{"formula": "baddeleyite (zirconium oxide)", "case": "Ti–Mg complex (Ti_Zr–Mg_Zr), charge -1, spin 1/2, about C1 symmetry, nucleus: Zr with 7 O at 2.06 to 2.26 Å, 2.26 Å from the atom with the most spin", "xc": "DD-PBE0 on HSE06 geometries", "remark": "this charge is never the stable one; the isotropic part is numerically unsure by about 3 MHz; the isotropic part lacks core polarization", "isotropic ⁹¹Zr HFCC [MHz]": 9.63}
{"formula": "HZO", "sg": "Pc", "case": "N–F complex (N_O–F_O), polar orthorhombic phase, Hf and Zr in alternate (001) planes, charge -1, spin 1/2, on the O site with 1 Hf and 2 Zr at a mean 2.11 Å and the O site with 2 Hf and 2 Zr at a mean 2.19 Å, about C1 symmetry, nucleus: Zr with 7 O at 2.08 to 2.21 Å, 3.31 Å from the atom with the most spin", "xc": "PBEsol on HSE06 geometries", "remark": "hardly checked against measurements for such a metal; much of the isotropic part may be the PAW potential's error; the isotropic part is numerically unsure by about 3 MHz; the orbital term is left out, and may be large; the isotropic part lacks core polarization", "isotropic ⁹¹Zr HFCC [MHz]": 19.7}
{"formula": "zircon-type ZrSiO₄", "case": "P–F complex (P_Si–F_O), charge -1, spin 1/2, about C1 symmetry, nucleus: Zr with 7 O at 2.14 to 2.33 Å and 1 F at 2.18 Å, with the most spin", "xc": "DD-PBE0 on HSE06 geometries", "remark": "hardly checked against measurements for such a metal; this charge is never the stable one; much of the isotropic part may be the PAW potential's error; the isotropic part is numerically unsure by about 3 MHz; the orbital term is left out, and may be large; the isotropic part lacks core polarization", "isotropic ⁹¹Zr HFCC [MHz]": 74.8}